First-principles data

La5Ni2Al (Fmmm, no. 69) | HSE06 | DOS near E_F (about ±0.4 eV): 0.852 states/eV per atom